Calculated properties

We ran r²SCAN on Ba₂CaTi₃O₉ (space group Amm2) and found that its net magnetization is 0.0 μB per atom.